Simulation summary

alpha-GaN, [11-20]–[1-100] shear strain: +2.25% | PET-OMAD-S+D3(BJ) (machine-learned potential) | strain energy 1.808 meV atom⁻¹ | τ 2.282 GPa
Au6LiAg intermetallic (#65), -0.75% uniaxial deformation along [010] | MACE-MPA-0 (machine-learned potential) | strain energy 0.135 meV atom⁻¹ | longitudinal stress in uniaxial tension (+) or compression (−) -0.323 GPa
Rb2NaP (rubidium sodium phosphide) (#194), -0.75% (0001) biaxial strain | r2SCAN | strain energy 0.438 meV atom⁻¹ | mean in-plane normal stress in the tension-positive convention -0.278 GPa
AlBAs2 (#115), -1.6% uniaxial deformation along [001] | MS2 | strain energy 2.366 meV atom⁻¹ | longitudinal stress in uniaxial tension (+) or compression (−) -2.588 GPa
TaVIr2O8 (tantalum vanadium iridium oxide) (#71), -1% (001) biaxial strain | HISS (remark: doubtful) | strain energy 5.409 meV atom⁻¹ | mean in-plane normal stress in the tension-positive convention -8.397 GPa
In (I4/mmm), +3% biaxial strain in the (100) plane, other dimensions held | r2SCAN (remark: doubtful) | strain energy 13.25 meV atom⁻¹
W3Se2Te4 (P-6m2), -2.4% uniaxial strain along [0001] | LDA | strain energy 2.305 meV atom⁻¹ | longitudinal stress in uniaxial tension (+) or compression (−) -1.269 GPa
PbIn2Br2I2 (#12), +2.4% (100) biaxial strain | r2SCAN | strain energy 2.903 meV atom⁻¹ | mean in-plane normal stress in the tension-positive convention 0.495 GPa
Mo2WSTe3Se2 (#8), +3% (001) biaxial strain | BEEF-vdW | strain energy 20.46 meV atom⁻¹ | mean in-plane normal stress in the tension-positive convention 4.318 GPa
TiRh2 intermetallic (#65), -0.5% (001) biaxial strain | PET-OMAD-S (machine-learned potential) | strain energy 0.671 meV atom⁻¹ | mean in-plane normal stress in the tension-positive convention -1.573 GPa
WSTe (R3m), -1% biaxial strain in the (0001) plane | r²SCAN+D3(BJ) | strain energy 3.102 meV atom⁻¹ | mean in-plane normal stress in the tension-positive convention -2.301 GPa
Be7CdS5Se3 (#156), +1% (0001) biaxial strain | r2SCAN | strain energy 1.893 meV atom⁻¹ | mean in-plane normal stress in the tension-positive convention 1.786 GPa
RbCsMgBrCl3 (I4mm), +3% biaxial strain in the (001) plane | PBEsol+D3(BJ)+SOC | strain energy 8.028 meV atom⁻¹ | mean in-plane normal stress in the tension-positive convention 1.381 GPa
ordered Mg0.5Zn0.5O (#123), +1% uniaxial deformation along [110] | LDA | strain energy 0.565 meV atom⁻¹ | longitudinal stress in uniaxial tension (+) or compression (−) 2.127 GPa
CsHF (#12), +1.5% [100] uniaxial strain, lateral dimensions fixed | PET-OMAD-S (machine-learned potential) | strain energy 0.624 meV atom⁻¹ | longitudinal stress in uniaxial tension (+) or compression (−) 0.564 GPa
ordered Ge0.4Sn0.6 (#160), +1.5% (0001) biaxial strain | HSE06 | strain energy 5.354 meV atom⁻¹ | mean in-plane normal stress in the tension-positive convention 1.560 GPa